Calculated properties

orthorhombic HgBe₂Te₃ [Pmn2₁] by r2SCAN+rVV10 → calculated density 6.43 g cm⁻³, cohesion energy 3.00 eV per atom
monoclinic PrTh₅H₃Se₁₀ [P2₁/m] by r²SCAN → mean atomic volume 23 Å³ per atom
tetragonal Li₈Te₃S [I4/mmm] by r²SCAN → mean atomic volume 21 Å³ per atom
orthorhombic Pb₂ScHf₃N₃ [Pmm2] by r²SCAN → magnetization M 0.0 μ_B/atom